Relaxed structures from a DFT study of the aqueous cleavage of the Ge-Ge bond of Ge(GeH3)(OH)2-GeH3 (a cluster model of germanium) by H2F3⁻; 3 further explicit waters

They can include metastable forms and fragments. Learned potentials proposed many of the starting structures.

An intermediate (3 F, 3 Ge, 16 H and 5 O atoms, charge -1, singlet), relaxed in B3LYP-D4 in a continuum of water:
27
pbc="F F F"
O -0.088 0.173 1.643
Ge 1.577 0.308 0.983
O 1.499 0.894 -0.715
Ge 3.049 -1.618 1.216
Ge -0.886 -2.906 0.642
F 2.112 1.761 1.882
F 0.376 3.276 -1.172
F -2.118 0.456 -2.542
O -1.917 2.699 -1.068
O -0.056 -0.709 -2.236
O -2.172 1.893 1.445
H -0.439 -0.751 1.452
H 1.099 1.793 -0.827
H 2.625 -2.606 0.125
H 2.821 -2.179 2.623
H 4.487 -1.124 1.017
H -0.1 -4.24 1.037
H -2.297 -3.629 0.437
H -0.482 -3.014 -0.915
H -0.672 3.027 -1.14
H -1.221 -0.068 -2.401
H -2.047 1.89 -1.617
H -2.068 2.411 -0.119
H 0.546 -0.131 -1.691
H -0.202 -1.517 -1.696
H -1.387 1.298 1.556
H -2.039 2.614 2.08
